We ran DFT-PBEsol on Cr2GaC MAX phase (P63/mmc) and found that its formation energy per atom is -0.20 eV per atom.

When Sc3CuGa2 (Cmcm) is calculated with DFT (r2SCAN), the formation energy per atom is -0.51 eV per atom.

We ran HSEsol on magnesium mercury zinc selenide (MgHgZn2Se4) (#121) and found that its formation energy per atom is -0.85 eV per atom.

We ran DFT (r2SCAN) on platinum silicide (Pt3Si4) (#12) and found that its formation energy per atom is -0.54 eV per atom.

When calcium boride (CaB6) (#221) is calculated with DFT-PBEsol, the formation energy per atom is -0.39 eV per atom. Measurements on it find a formation enthalpy of -28.6 kcal/mol (298 K).

When indium tin selenide (InSnSe3) (#162) is calculated with r2SCAN+rVV10, the formation energy per atom is -0.48 eV per atom.

When Nb6PtCu intermetallic (#200) is calculated with DFT-PBEsol, the formation energy per atom is -0.19 eV per atom.

When scandium oxide (Sc5O2) (#166) is calculated with DFT (r2SCAN), the formation energy per atom is -1.81 eV per atom.